First-principles data

LAK on r2SCAN geometries gives a Ga atom (bonded to 4 O; 3.69 Å from the defect) at interstitial H (charge -1; as a hydroxyl; nearest metals Ga at 2.5 Å, Ga at 2.8 Å, Ga at 2.8 Å, Ga at 2.8 Å and Zn at 3.2 Å) in amorphous gallium-zinc oxide (5:1 Ga:Zn) (remark: such values missed their lab check; a learned potential made the glass; metals trap two of the electrons) a quadrupole coupling C_Q of ⁷¹Ga of 26.7 MHz.
HSE06 on r2SCAN geometries gives a Ga atom (bonded to 5 O; 3.65 Å from the defect) at an O vacancy (charge +2; the missing O was bonded to 2 Ga; nearest metals Ga at 1.9 Å, Ga at 2.7 Å, Ga at 2.8 Å, In at 2.8 Å and Ga at 3.1 Å) in amorphous In-Ga oxide (In:Ga = 1:2) (remark: such values missed their lab check; a learned potential made the glass) a quadrupole coupling C_Q of ⁷¹Ga of 21.1 MHz.
r²SCAN gives a Ga atom (bonded to 5 O; 3.98 Å from the defect) at an O vacancy holding one H (charge +1; as H on metal; the missing O was bonded to 2 In, 1 Ga and 1 Zn; nearest metals Ga at 1.8 Å, Zn at 2.1 Å, In at 2.2 Å, In at 2.5 Å and In at 3.4 Å) in amorphous 3:2:1 indium-gallium-zinc oxide (remark: such values missed their lab check; a learned potential made the glass) a quadrupole coupling C_Q of ⁷¹Ga of -13.5 MHz and a field-gradient asymmetry η of 0.12.
LAK on r2SCAN geometries gives a Ga atom (bonded to 4 O at 1.83 to 1.88 Å) (the lower in coupling of 2 such) in Ga₂O₃ (amorphous) (melt-quench model no. 6, without defects) (remark: such values missed their lab check; a learned potential made the glass) a quadrupole coupling C_Q of ⁷¹Ga of 8.1 MHz.
HSE06 on r2SCAN geometries gives a Ga atom (bonded to 5 O; to 4 O without the defect; 3.46 Å from the defect) at an O vacancy holding two H (charge 0; as two H on metals; the missing O was bonded to 1 In, 1 Ga and 1 Zn; nearest metals Ga at 1.7 Å, Zn at 2.1 Å, In at 2.3 Å, Ga at 3.3 Å and Ga at 3.7 Å) in amorphous In-Ga-Zn oxide (In:Ga:Zn = 1:4:1) (remark: such values missed their lab check; a learned potential made the glass) a quadrupole coupling C_Q of ⁷¹Ga of -22.9 MHz.
LAK on r2SCAN geometries predicts that a Ga atom (neighbours O at 1.81, 1.82 and 1.83 Å; H at 1.74 Å; nearest metal Ga at 2.90 Å; 1.74 Å from the defect) at an O vacancy holding one H (charge +1; as H on metal; the missing O was bonded to 1 In and 2 Ga; nearest metals Ga at 1.9 Å, Ga at 1.9 Å, In at 2.4 Å, In at 3.4 Å and Ga at 3.5 Å) in amorphous In-Ga oxide (In:Ga = 1:1) (remark: such values missed their lab check; a learned potential made the glass) has a quadrupole coupling C_Q of ⁷¹Ga of 21.0 MHz and a field-gradient asymmetry η of 0.63.
HSE06 on r2SCAN geometries predicts that a Ga atom (bonded to 4 O; 2.76 Å from the defect) at an O vacancy (charge 0; the missing O was bonded to 2 Ga and 1 Zn; nearest metals Zn at 1.3 Å, Ga at 1.6 Å, Ga at 2.8 Å, Ga at 3.2 Å and Ga at 3.5 Å) in amorphous gallium-zinc oxide (2:1 Ga:Zn) (remark: such values missed their lab check; a learned potential made the glass; includes a lasting rearrangement of the glass) has a quadrupole coupling C_Q of ⁷¹Ga of 20.5 MHz.
HSE06 on r2SCAN geometries gives a Ga atom (with a share of the trapped electrons; neighbours O at 1.86, 1.90 and 1.91 Å; nearest metal In at 2.61 Å; 1.95 Å from the defect) at an O vacancy with one H 4.2 Å away (charge -1; as H on metal; the missing O was bonded to 2 In and 2 Ga; the metals nearest to the vacant site are In at 1.6 Å, Zn at 1.8 Å, Ga at 1.9 Å, Ga at 3.1 Å and Ga at 3.6 Å) in amorphous 2:3:1 indium-gallium-zinc oxide (remark: such values missed their lab check; a learned potential made the glass; it may ionize in a larger cell; metals trap two of the electrons, and in HSE06 such forms are almost never as stable as charge +1) a quadrupole coupling C_Q of ⁷¹Ga of -14.5 MHz and a field-gradient asymmetry η of 0.54.
r2SCAN with semicore states predicts that a Ga atom (bonded to 4 O at 1.81 to 1.93 Å) in amorphous 1:2:1 indium-gallium-zinc oxide (melt-quench model no. 7, without defects) (remark: such values missed their lab check; a learned potential made the glass) has a quadrupole coupling C_Q of ⁷¹Ga of 20.5 MHz.
r²SCAN gives a Ga atom (bonded to 4 O; 3.68 Å from the defect) at an O vacancy (charge +2; the missing O was bonded to 2 Ga and 1 Zn; nearest metals Ga at 3.0 Å, Zn at 3.0 Å, Ga at 3.0 Å, Ga at 3.0 Å and Ga at 3.7 Å) in amorphous gallium-zinc oxide (1:1 Ga:Zn) (remark: such values missed their lab check; a learned potential made the glass; includes a lasting rearrangement of the glass) a quadrupole coupling C_Q of ⁷¹Ga of -16.4 MHz and a field-gradient asymmetry η of 0.28.
HSE06 on r2SCAN geometries predicts that a Ga atom (bonded to 4 O; to 5 O without the defect; 2.19 Å from the defect) at an O vacancy with one H 4.1 Å away (charge +1; as H on metal; the missing O was bonded to 3 Ga; the metals nearest to the vacant site are Ga at 2.2 Å, Ga at 2.6 Å, Ga at 2.9 Å, Ga at 3.1 Å and Ga at 3.1 Å) in amorphous indium-gallium oxide (1:5 In:Ga) (remark: such values missed their lab check; a learned potential made the glass) has a quadrupole coupling C_Q of ⁷¹Ga of -16.8 MHz.
r²SCAN gives a Ga atom (with a share of the trapped electrons; neighbours O at 1.87, 1.92 and 1.92 Å; nearest metal In at 2.72 Å; 1.68 Å from the defect) at an O vacancy (charge 0; the missing O was bonded to 2 In and 1 Ga; nearest metals Ga at 1.7 Å, In at 1.9 Å, In at 2.4 Å, In at 3.0 Å and Ga at 3.1 Å) in amorphous indium-gallium oxide (2:1 In:Ga) (remark: such values missed their lab check; a learned potential made the glass; the sign means little, as η is near 1) a quadrupole coupling C_Q of ⁷¹Ga of 16.4 MHz and a field-gradient asymmetry η of 0.97.